First-principles data

Calculations on an O atom (bonded to 2 In and 1 Ga; 3.22 Å from the defect) at an O vacancy holding one H (charge -1; as H on metal; the missing O was bonded to 3 In and 1 Ga; nearest metals In at 2.1 Å, In at 2.2 Å, Ga at 2.5 Å, In at 2.7 Å and In at 3.6 Å) in amorphous InGaO_x (In/Ga = 3/1) with LAK on r2SCAN geometries (remark: such values missed their lab check; a learned potential made the glass; it may ionize in a larger cell; metals trap two of the electrons, and in HSE06 such forms are almost never as stable as charge +1) yield a ¹⁷O NMR quadrupolar coupling parameter C_Q of 4.72 MHz.
With HISS, we obtain for an Al_{i} center in α-alumina (μ_tot(q = -1) = 0 μB, μ_tot(q = -2) = 1 μB, q = -1 in a metastable atomic configuration) (remark: a lower electronic state was found; such barriers missed their lab check, and real ones can be far lower) a classical electron capture barrier at charge -1 from the configuration coordinate diagram of 0.19 eV.
Calculations on the etch reaction YF3(s) + 2 HBr(g) → YFBr2(g) + 2 HF(g) of YF3 in its bulk form in Pnma with r2SCAN+rVV10 yield an overall reaction energy per atom removed of 4.75 eV.
With r2SCAN+rVV10, we obtain for the band of the skeletal bend at N bonded to two C and Hf (mixed with the skeletal bend at Hf bonded to three N and Si; the 3rd highest in wavenumber of 3 such; 2 modes per cell) at the reacting site after the step Si-H* + Hf(NEt2)4 → Si-Hf(NEt2)3* + HNEt2 on H-terminated Si(100)-(2×1) (one H per dimer atom) (slab model with a cell area of 1.2 nm²) (remark: the product may have lower forms) a contribution of the assigned motion to the band of 40 %.